Computed values

With HSE, we obtain for a random alloy of BeTe0.969S0.031 [F-43m] a calculated band gap of 2.69 eV.